Relaxed structures from a DFT study of an In vacancy near the interface of Al2O3 on In-terminated InP(001)

They can include metastable forms and reference structures, such as a clean host or a free molecule. Learned potentials proposed many of the starting structures, and made any amorphous part.

A periodic cell (Al58H2In55O98P48, charge -2, net moment 1 μB), relaxed in r2SCAN:
261
Lattice="11.8136 0 0 0 11.8136 0 0.3338 0.4991 31.6408" pbc="T T T"
In 0.503 0.145 0.069
In 8.974 3.056 0.127
O 7.878 10.846 0.101
In 2.749 3.312 0.22
In 11.496 6.293 0.152
In 6.056 0.042 0.425
In 8.914 9.23 0.899
In 2.929 9.088 0.994
P 4.516 4.755 1.543
P 7.411 1.779 1.694
P 10.28 4.643 1.686
P 1.542 1.715 1.822
P 1.352 7.404 1.832
P 7.308 7.485 1.764
P 10.641 10.775 1.851
P 4.547 10.634 2.038
In 5.894 3.275 3.147
In 8.964 0.303 3.206
In 11.814 3.194 3.193
In 3.059 6.069 3.223
In 8.843 6.087 3.255
In 0.042 9.104 3.316
In 2.97 0.325 3.396
In 5.972 8.984 3.379
P 4.546 1.77 4.742
P 1.548 4.609 4.686
P 7.383 4.631 4.742
P 10.363 7.57 4.713
P 7.507 10.561 4.683
P 10.369 1.763 4.753
P 4.421 7.571 4.79
P 1.553 10.544 4.795
In 6.004 0.213 6.189
In 11.844 0.232 6.216
In 3.008 3.174 6.234
In 0.075 6.11 6.181
In 8.928 9.074 6.218
In 8.883 3.19 6.25
In 5.946 6.11 6.254
In 3.001 9.082 6.298
P 1.537 1.683 7.688
P 7.444 1.676 7.71
P 4.476 4.632 7.717
P 10.408 4.654 7.681
P 1.512 7.576 7.707
P 7.44 7.607 7.687
P 10.395 10.545 7.692
P 4.521 10.569 7.693
In 3.018 0.213 9.193
In 8.927 0.2 9.204
In 5.96 3.153 9.205
In 11.87 3.157 9.186
In 2.999 6.104 9.201
In 8.941 6.138 9.177
In 5.968 9.073 9.202
In 11.847 9.055 9.202
P 7.469 4.647 10.624
P 4.494 7.566 10.643
P 1.519 10.545 10.635
P 4.486 1.683 10.672
P 10.419 1.669 10.662
P 1.52 4.635 10.663
P 10.401 7.574 10.692
P 7.459 10.529 10.663
In 8.951 3.185 12.131
In 2.961 9.021 12.104
In 5.997 0.21 12.155
In 2.997 3.166 12.164
In 6.007 6.112 12.152
In 11.882 6.088 12.213
In 8.907 9.045 12.193
In 11.87 11.988 12.196
P 4.498 10.463 13.491
P 1.521 1.702 13.636
P 7.492 1.714 13.578
P 4.518 4.629 13.588
P 10.405 4.602 13.675
P 1.547 7.575 13.653
P 7.448 7.563 13.664
P 10.389 10.499 13.653
In 3.054 11.928 14.958
In 8.966 0.269 15.124
In 5.996 3.161 15.088
In 3.186 6.205 15.126
In 5.87 9.025 15.129
In 11.782 3.066 15.237
In 8.945 6.091 15.202
In 11.76 8.893 15.202
P 4.695 1.386 16.418
P 1.381 10.657 16.378
P 1.702 4.572 16.453
P 7.284 10.714 16.45
P 7.442 4.549 16.667
P 4.335 7.786 16.712
P 10.523 1.454 16.752
P 10.486 7.379 16.78
In 8.829 9.072 17.544
In 3.082 2.808 17.605
In 6.195 6.5 17.819
In 8.897 2.881 18.115
O 1.459 7.955 18.232
In 6.04 12.07 18.435
In 1.261 6.004 18.462
In 0.86 11.869 18.533
O 7.268 8.087 18.587
O 1.539 1.992 18.816
O 7.732 1.363 19.149
O 4.386 3.322 19.14
H 9.567 3.921 19.324
O 8.549 10.229 19.384
O 2.287 10.481 19.424
Al 1.276 8.973 19.594
O 4.274 0.688 19.746
O 3.201 5.937 19.676
O 5.51 10.218 19.784
O 0.685 4.588 19.938
O 5.939 5.891 19.899
Al 7.045 9.287 19.87
O 11.343 9.327 19.909
Al 4.528 4.832 19.96
Al 1.082 2.903 20.241
O 11.494 11.774 20.217
Al 10.053 10.653 20.299
Al 3.83 10.855 20.262
Al 4.33 2.234 20.719
O 11.868 7.037 20.809
Al 7.903 1.422 20.944
O 11.376 2.473 21.024
O 2.334 8.424 20.991
O 6.194 2.19 21.123
Al 3.003 6.844 21.15
O 2.553 2.929 21.236
O 9.465 0.492 21.369
Al 0.407 5.505 21.409
O 7.108 8.256 21.37
Al 6.142 6.733 21.473
Al 10.966 8.386 21.489
O 4.703 4.047 21.557
O 8.465 3.078 21.704
O 9.564 9.61 21.651
Al 11.308 0.807 21.831
O 3.192 10.681 22.018
Al 10.198 3.265 22.112
Al 6.643 3.693 22.098
O 4.482 6.903 22.105
O 7.231 11.968 22.147
O 2.092 5.655 22.172
O 4.209 1.234 22.357
O 10.861 4.894 22.384
O 6.867 5.466 22.51
O 1.189 0.906 22.575
Al 3.033 4.07 22.576
O 9.816 7.427 22.622
O 0.332 9.16 22.641
Al 2.141 9.297 22.552
Al 8.424 8.603 22.655
Al 5.886 1.1 22.792
Al 8.886 11.539 23.006
Al 2.817 12.151 23.006
O 10.775 11.529 23.298
O 10.91 2.331 23.455
O 6.422 2.715 23.568
Al 10.189 6.042 23.606
O 2.822 8.111 23.736
O 1.561 3.732 23.761
O 4.104 4.74 23.866
Al 3.758 6.56 23.924
O 8.468 10.01 23.863
Al 0.976 2.057 23.954
O 7.558 7.728 24.014
Al 11.751 10.272 23.976
O 8.729 1.141 24.164
Al 7.169 6.037 24.207
O 1.76 10.368 24.255
O 8.876 5.218 24.429
O 6.054 0.473 24.591
O 2.738 1.242 24.56
O 11.657 6.373 24.578
Al 7.233 1.778 24.795
Al 1.124 5.116 24.844
O 5.251 6.858 24.826
Al 10.222 1.638 25.071
Al 2.354 8.977 25.211
Al 8.122 8.974 25.275
O 12.012 1.463 25.422
Al 4.99 4.557 25.369
O 6.726 4.794 25.402
O 2.558 5.964 25.37
O 10.957 9.579 25.397
O 6.311 9.59 25.583
O 9.396 7.616 25.753
Al 11.315 7.778 25.848
Al 8.452 4.153 25.879
O 10.135 3.327 25.979
Al 5.364 8.175 26.014
Al 6.034 11.267 26.045
Al 3.655 1.399 26.057
O 4.575 2.969 26.129
O 7.738 2.53 26.253
O 3.686 8.751 26.335
O 0.989 4.297 26.439
O 1.203 8.322 26.361
O 9.683 0.482 26.486
O 4.526 11.819 26.76
O 8.546 9.743 26.889
Al 10.226 10.533 26.859
Al 0.723 0.986 26.988
O 4.461 5.334 26.993
Al 2.579 5.098 27.116
Al 11.366 3.593 27.222
O 11.056 6.549 27.183
Al 9.292 6.661 27.223
O 6.518 7.475 27.229
O 12.027 11.186 27.227
O 2.36 1.447 27.313
O 8.604 5.068 27.428
O 6.898 12.099 27.405
Al 8.381 1.311 27.578
Al 2.562 8.095 27.717
Al 4.779 3.653 27.88
O 11.514 2.004 28.046
O 1.895 6.433 28.093
Al 5.516 6.34 28.242
Al 7.629 8.877 28.24
O 3.038 3.806 28.359
O 10.783 9.435 28.408
Al 12.055 6.141 28.537
O 4.119 7.558 28.527
Al 5.355 12.173 28.527
O 4.859 2.084 28.623
O 6.124 4.64 28.631
O 8.81 7.487 28.65
O 6.066 9.702 28.633
O 8.535 2.695 28.76
O 11.638 4.439 28.808
O 1.977 9.534 28.838
Al 0.384 10.373 28.754
Al 3.041 1.932 28.937
Al 7.854 4.275 28.892
O 9.187 12.144 29.035
O 3.661 11.958 29.347
Al 10.643 1.227 29.409
Al 5.143 8.563 29.557
Al 9.987 8.41 29.664
O 11.452 7.118 29.794
O 8.456 9.556 29.754
O 6.088 7.099 29.917
O 11.779 11.715 29.89
Al 2.995 10.509 29.964
Al 8.02 11.222 29.984
O 6.422 12.044 30.014
O 1.722 2.166 30.145
Al 0.547 3.504 30.159
O 8.105 4.852 30.601
O 10.897 2.489 30.718
O 4.145 9.377 30.706
H 4.271 3.007 30.862
O 1.264 4.749 31.184
O 10.353 8.443 31.42
O 2.091 10.836 31.429
In 6.777 6.224 31.635

A periodic cell (Al58H2In55O98P48, charge -2, net moment 1 μB), relaxed in r2SCAN:
261
Lattice="11.8136 0 0 0 11.8136 0 0.3338 0.4991 31.6408" pbc="T T T"
In 0.502 0.139 0.072
In 8.953 3.05 0.117
O 7.866 10.833 0.112
In 2.739 3.301 0.228
In 11.479 6.284 0.15
In 6.041 0.024 0.437
In 8.897 9.213 0.91
In 2.916 9.066 0.979
P 4.51 4.739 1.547
P 7.405 1.761 1.695
P 10.267 4.623 1.685
P 1.538 1.693 1.831
P 1.343 7.383 1.83
P 7.296 7.464 1.777
P 10.637 10.751 1.854
P 4.533 10.602 2.043
In 8.953 0.274 3.208
In 5.884 3.249 3.151
In 11.795 3.166 3.197
In 3.043 6.04 3.227
In 8.829 6.053 3.264
In 11.844 9.073 3.322
In 2.956 0.286 3.409
In 5.953 8.952 3.393
P 4.539 1.732 4.748
P 1.537 4.571 4.691
P 10.356 7.53 4.722
P 7.499 10.524 4.689
P 10.36 1.724 4.763
P 7.375 4.59 4.756
P 4.41 7.527 4.802
P 1.543 10.498 4.812
In 5.993 0.167 6.2
In 11.829 0.185 6.23
In 2.994 3.127 6.24
In 11.876 6.061 6.194
In 8.914 9.028 6.227
In 8.869 3.139 6.268
In 5.928 6.06 6.271
In 2.984 9.022 6.319
P 1.53 1.63 7.699
P 7.435 1.617 7.733
P 4.465 4.571 7.736
P 10.402 4.597 7.697
P 1.51 7.499 7.737
P 7.429 7.555 7.699
P 4.512 10.513 7.701
P 10.382 10.491 7.708
In 3.01 0.152 9.203
In 5.941 3.085 9.229
In 11.863 3.095 9.204
In 2.984 6.009 9.25
In 8.925 6.077 9.186
In 5.948 9.009 9.215
In 11.839 8.992 9.208
In 8.912 11.946 9.234
P 7.457 4.581 10.636
P 1.516 10.476 10.64
P 4.475 1.604 10.702
P 10.419 1.599 10.684
P 1.529 4.509 10.727
P 4.485 7.496 10.666
P 10.397 7.504 10.698
P 7.428 10.464 10.691
In 8.941 3.118 12.138
In 2.954 8.957 12.12
In 5.988 6.027 12.175
In 11.878 6.009 12.213
In 8.882 8.958 12.186
In 5.965 11.95 12.208
In 11.889 11.926 12.21
In 2.974 2.998 12.27
P 4.472 10.38 13.546
P 7.483 1.655 13.597
P 4.49 4.547 13.612
P 10.347 10.457 13.626
P 10.419 4.511 13.68
P 1.525 7.511 13.652
P 7.47 7.459 13.681
P 1.564 1.461 13.788
In 5.961 3.073 15.105
In 3.154 6.132 15.143
In 11.669 8.842 15.107
In 5.897 8.939 15.114
In 8.959 12.026 15.138
In 11.855 3.013 15.225
In 8.956 5.969 15.223
In 3.009 11.581 15.255
P 7.266 10.676 16.439
P 4.643 1.327 16.464
P 1.644 4.579 16.49
P 10.509 1.461 16.746
P 7.415 4.481 16.68
P 4.358 7.709 16.693
P 10.477 7.332 16.787
P 1.288 10.17 16.772
In 8.816 9.048 17.529
In 3.068 2.847 17.61
In 6.212 6.466 17.822
O 1.648 8.97 17.791
In 8.903 2.892 18.13
In 6.059 0.295 18.434
In 0.631 12.046 18.393
In 0.922 6.13 18.481
O 7.254 8.086 18.581
O 1.512 2.042 18.807
O 4.371 3.396 19.127
O 7.747 1.386 19.165
H 9.619 3.941 19.303
O 8.54 10.24 19.352
Al 1.35 9.313 19.548
O 2.284 10.806 19.538
O 3.161 6.025 19.641
O 4.375 0.784 19.774
Al 7.029 9.306 19.849
O 11.398 9.337 19.843
O 5.513 10.267 19.779
Al 4.472 4.911 19.945
O 5.924 5.921 19.897
O 0.652 4.581 19.961
O 11.447 11.786 20.192
Al 1.074 2.918 20.252
Al 10.034 10.664 20.268
Al 3.872 10.992 20.301
Al 4.347 2.324 20.718
O 11.85 7.012 20.756
O 2.313 8.515 20.88
Al 7.896 1.467 20.958
O 11.366 2.469 21.036
O 6.205 2.27 21.135
Al 2.96 6.911 21.11
O 2.546 2.962 21.235
O 9.44 0.508 21.378
Al 0.408 5.503 21.419
O 7.105 8.286 21.356
Al 10.998 8.394 21.436
O 4.675 4.108 21.542
Al 6.119 6.775 21.461
O 9.593 9.581 21.582
O 8.475 3.118 21.716
Al 11.299 0.803 21.813
Al 10.206 3.284 22.126
Al 6.658 3.749 22.105
O 4.451 6.957 22.07
O 3.251 10.717 22.056
O 2.083 5.709 22.167
O 7.211 12.029 22.166
O 4.201 1.303 22.363
O 10.864 4.911 22.403
O 6.851 5.518 22.508
Al 2.152 9.35 22.517
O 1.183 0.924 22.574
Al 3.027 4.113 22.562
O 9.845 7.446 22.607
Al 8.449 8.618 22.622
O 0.346 9.193 22.588
Al 5.872 1.166 22.804
Al 2.821 0.383 23.007
Al 8.869 11.6 23.017
O 10.767 11.546 23.279
O 10.908 2.366 23.478
O 6.42 2.774 23.582
Al 10.185 6.068 23.61
O 1.559 3.762 23.749
O 2.804 8.138 23.69
O 8.486 10.038 23.819
Al 0.962 2.085 23.948
O 4.103 4.774 23.858
Al 3.759 6.595 23.898
Al 11.745 10.285 23.945
O 7.582 7.764 23.996
O 8.725 1.183 24.183
Al 7.147 6.087 24.208
O 1.746 10.386 24.234
O 8.864 5.253 24.429
O 6.043 0.526 24.602
O 2.731 1.261 24.568
O 11.657 6.402 24.577
Al 7.226 1.824 24.807
Al 1.127 5.149 24.835
O 5.264 6.917 24.781
Al 10.221 1.683 25.09
Al 2.347 8.994 25.179
Al 8.138 9.011 25.248
O 12.012 1.5 25.429
Al 4.99 4.551 25.351
O 6.716 4.834 25.401
O 2.558 6.006 25.353
O 10.957 9.604 25.378
O 6.324 9.63 25.563
O 9.403 7.645 25.745
Al 11.317 7.804 25.842
Al 8.446 4.193 25.879
O 10.133 3.365 25.99
Al 5.371 8.215 25.988
Al 6.038 11.3 26.044
Al 3.655 1.41 26.061
O 4.579 2.977 26.123
O 7.736 2.571 26.264
O 1.204 8.35 26.345
O 3.686 8.777 26.297
O 0.997 4.326 26.43
O 9.685 0.517 26.495
Al 10.234 10.561 26.847
O 4.527 11.834 26.767
O 8.554 9.777 26.868
Al 0.727 1.01 26.988
O 4.461 5.352 26.966
Al 2.584 5.127 27.105
Al 11.377 3.62 27.221
O 11.059 6.574 27.18
Al 9.295 6.688 27.214
O 6.52 7.504 27.202
O 12.027 11.21 27.219
O 2.364 1.464 27.32
O 8.598 5.101 27.428
O 6.901 12.13 27.407
Al 8.381 1.343 27.588
Al 2.567 8.123 27.69
Al 4.779 3.673 27.871
O 11.52 2.03 28.048
O 1.901 6.463 28.08
Al 5.519 6.364 28.213
Al 7.636 8.91 28.22
O 3.041 3.832 28.351
O 10.788 9.453 28.398
Al 12.062 6.169 28.531
O 4.127 7.586 28.493
Al 5.358 12.195 28.531
O 4.861 2.107 28.621
O 6.12 4.667 28.615
O 8.808 7.515 28.637
O 6.069 9.725 28.618
Al 0.39 10.389 28.742
O 8.528 2.725 28.767
O 11.649 4.465 28.806
O 1.986 9.559 28.818
Al 3.045 1.956 28.942
Al 7.848 4.303 28.889
O 9.187 12.175 29.047
Al 10.654 1.243 29.408
O 3.666 11.98 29.356
Al 5.147 8.58 29.538
Al 9.987 8.429 29.657
O 8.463 9.584 29.736
O 11.464 7.145 29.791
O 6.083 7.113 29.903
O 11.787 11.729 29.883
Al 3 10.524 29.956
Al 8.024 11.243 29.991
O 6.424 12.059 30.019
O 1.722 2.185 30.146
Al 0.544 3.519 30.159
O 8.093 4.866 30.602
O 10.895 2.503 30.715
O 4.147 9.385 30.692
H 4.259 2.999 30.863
O 1.259 4.755 31.196
O 10.323 8.428 31.418
O 2.087 10.829 31.421
In 6.758 6.232 31.627

A periodic cell (Al58H2In55O98P48, charge -1), relaxed in r2SCAN:
261
Lattice="11.8136 0 0 0 11.8136 0 0.3338 0.4991 31.6408" pbc="T T T"
In 0.509 0.141 0.062
In 8.971 3.078 0.141
O 7.899 10.853 0.102
In 2.752 3.328 0.237
In 11.505 6.302 0.156
In 6.077 0.037 0.446
In 8.929 9.232 0.914
In 2.928 9.081 0.968
P 4.535 4.741 1.571
P 7.435 1.773 1.715
P 10.301 4.641 1.698
P 1.565 1.697 1.822
P 1.373 7.395 1.846
P 7.327 7.472 1.767
P 10.667 10.766 1.87
P 4.558 10.607 2.035
In 8.993 0.292 3.234
In 11.837 3.176 3.206
In 5.923 3.263 3.181
In 3.084 6.061 3.248
In 8.862 6.076 3.275
In 0.07 9.093 3.344
In 2.994 0.302 3.411
In 5.991 8.965 3.391
P 1.583 4.579 4.706
P 10.396 7.545 4.741
P 7.538 10.533 4.704
P 4.578 1.738 4.768
P 10.409 1.742 4.786
P 7.423 4.61 4.782
P 4.463 7.543 4.823
P 1.592 10.52 4.835
In 6.041 0.179 6.221
In 0.118 6.079 6.206
In 0.068 0.209 6.261
In 3.043 3.141 6.264
In 8.929 3.166 6.295
In 5.988 6.087 6.302
In 3.047 9.046 6.341
In 8.963 9.05 6.251
P 1.587 1.65 7.744
P 10.475 4.618 7.729
P 7.493 7.577 7.745
P 4.582 10.521 7.744
P 10.441 10.505 7.738
P 7.497 1.629 7.751
P 4.515 4.594 7.761
P 1.565 7.522 7.753
In 6.002 3.102 9.232
In 9.028 6.12 9.22
In 11.906 9.01 9.241
In 3.058 11.957 9.234
In 8.976 0.154 9.262
In 0.123 3.131 9.255
In 3.043 6.046 9.268
In 6.035 9.041 9.279
P 7.55 4.593 10.622
P 4.536 1.611 10.706
P 10.511 1.595 10.717
P 4.524 7.537 10.708
P 1.573 10.476 10.703
P 1.578 4.59 10.789
P 10.479 7.547 10.772
P 7.552 10.471 10.769
In 9.024 3.125 12.119
In 6.105 6.075 12.116
In 3.036 3.026 12.235
In 2.985 8.959 12.215
In 6.035 11.965 12.201
In 0.15 6.109 12.331
In 9.089 9.062 12.34
In 11.891 11.862 12.29
P 4.663 4.512 13.52
P 7.584 1.649 13.585
P 4.528 10.412 13.577
P 10.457 4.553 13.69
P 7.518 7.523 13.665
P 1.607 1.507 13.769
P 1.624 7.546 13.886
P 10.669 10.329 13.906
In 3.386 6.073 15.028
In 9.034 11.912 15.019
In 6.111 3.113 15.067
In 5.931 8.943 15.132
In 11.867 3.021 15.177
In 9.006 6.068 15.171
In 3.127 11.751 15.206
In 0.575 8.573 16.138
P 1.961 4.323 16.318
P 4.873 1.325 16.406
P 7.367 10.629 16.433
P 10.36 1.588 16.677
P 7.467 4.564 16.655
P 4.367 7.683 16.692
P 10.415 7.18 16.955
P 1.911 10.624 17.317
In 8.855 8.996 17.573
In 3.177 2.528 17.679
In 6.229 6.468 17.829
In 0.202 0.453 18.24
In 8.826 3 18.172
O 1.248 7.657 18.216
In 1.546 5.651 18.299
In 6.164 12.036 18.373
O 7.27 8.058 18.627
O 2.77 10.303 18.64
O 1.469 2.023 18.819
O 7.753 1.399 19.156
O 4.399 3.297 19.157
H 9.612 3.95 19.378
O 8.482 10.259 19.38
O 4.219 0.724 19.639
O 3.258 5.913 19.635
Al 0.721 8.271 19.724
O 5.536 10.259 19.723
O 0.697 4.608 19.934
O 5.981 5.85 19.91
O 11.084 9.231 19.913
Al 7.025 9.286 19.867
Al 4.576 4.796 19.962
Al 3.841 10.862 20.021
O 11.468 11.698 20.178
Al 1.08 2.908 20.266
Al 9.944 10.689 20.315
Al 4.325 2.19 20.717
O 11.741 7.082 20.836
O 2.182 8.359 20.822
Al 7.875 1.435 20.953
O 11.339 2.479 20.982
O 6.166 2.174 21.129
Al 3.02 6.848 21.093
O 2.558 2.922 21.238
O 9.442 0.515 21.334
Al 0.375 5.522 21.389
O 7.05 8.281 21.387
Al 6.14 6.726 21.467
O 4.697 4.043 21.57
Al 10.763 8.435 21.587
O 8.429 3.091 21.704
O 9.434 9.7 21.718
O 2.993 10.68 21.69
Al 11.281 0.806 21.779
Al 10.167 3.28 22.094
Al 6.608 3.692 22.114
O 2.064 5.684 22.099
O 4.471 6.929 22.052
O 7.221 11.957 22.137
O 4.197 1.102 22.308
O 10.808 4.934 22.338
Al 2.053 9.289 22.384
O 1.148 0.932 22.515
O 6.836 5.475 22.529
Al 3.011 4.091 22.558
O 9.693 7.447 22.634
O 0.252 9.162 22.604
Al 8.298 8.652 22.713
Al 5.862 1.063 22.799
Al 2.742 12.082 22.926
Al 8.868 11.528 22.995
O 10.759 11.543 23.243
O 10.894 2.368 23.433
O 6.371 2.701 23.568
Al 10.13 6.055 23.604
O 2.777 8.137 23.599
O 1.53 3.764 23.717
O 4.071 4.767 23.847
Al 0.967 2.069 23.919
Al 3.724 6.587 23.914
O 8.418 10.041 23.915
Al 11.741 10.313 23.942
O 8.723 1.158 24.129
O 7.504 7.753 24.058
O 1.792 10.421 24.083
Al 7.103 6.063 24.23
O 8.829 5.241 24.43
O 2.712 1.24 24.488
O 11.621 6.398 24.528
O 6.054 0.46 24.581
Al 7.225 1.774 24.781
Al 1.09 5.144 24.817
O 5.223 6.896 24.791
Al 10.203 1.675 25.055
Al 2.353 9.009 25.092
Al 4.962 4.518 25.339
O 2.519 6.02 25.313
Al 8.094 8.993 25.319
O 11.995 1.463 25.381
O 6.686 4.793 25.397
O 10.954 9.622 25.359
O 6.298 9.609 25.606
O 9.394 7.647 25.741
Al 11.302 7.814 25.818
Al 8.428 4.168 25.877
Al 3.616 1.387 26.013
O 10.127 3.359 25.957
Al 5.352 8.19 26.01
O 4.542 2.95 26.099
Al 6.014 11.281 26.054
O 7.732 2.538 26.229
O 3.666 8.794 26.229
O 1.201 8.372 26.255
O 0.977 4.322 26.402
O 9.666 0.506 26.462
O 4.499 11.831 26.74
Al 10.22 10.564 26.85
O 4.433 5.331 26.94
O 8.55 9.767 26.904
Al 0.692 1.012 26.965
Al 2.561 5.121 27.09
Al 11.354 3.627 27.21
O 11.062 6.582 27.158
Al 9.292 6.682 27.213
O 6.538 7.467 27.184
O 12.008 11.209 27.205
O 2.336 1.456 27.28
O 8.599 5.089 27.416
O 6.876 12.123 27.403
Al 8.37 1.324 27.57
Al 2.554 8.142 27.63
Al 4.753 3.659 27.853
O 11.491 2.031 28.018
O 1.888 6.484 28.033
Al 5.519 6.341 28.191
O 3.011 3.823 28.322
Al 7.646 8.894 28.255
O 4.135 7.6 28.405
O 10.791 9.444 28.389
Al 12.059 6.176 28.52
Al 5.347 12.202 28.537
O 4.836 2.104 28.615
O 6.113 4.643 28.577
O 8.818 7.501 28.648
O 6.079 9.694 28.627
O 8.526 2.711 28.732
Al 0.38 10.398 28.735
O 11.656 4.469 28.787
O 1.976 9.559 28.775
Al 3.017 1.943 28.913
Al 7.841 4.286 28.883
O 9.184 12.16 29.019
O 3.652 11.966 29.329
Al 10.636 1.256 29.4
Al 5.129 8.555 29.518
Al 10.003 8.425 29.664
O 11.462 7.135 29.789
O 8.473 9.573 29.755
O 6.038 7.073 29.89
Al 2.988 10.508 29.932
O 11.775 11.74 29.87
Al 8.029 11.237 29.989
O 6.423 12.052 30.019
O 1.706 2.178 30.122
Al 0.547 3.528 30.154
O 8.083 4.85 30.593
O 10.886 2.523 30.698
O 4.119 9.354 30.664
H 4.249 3.077 30.817
O 1.268 4.766 31.182
O 10.37 8.458 31.418
O 2.08 10.82 31.397
In 6.755 6.228 31.627
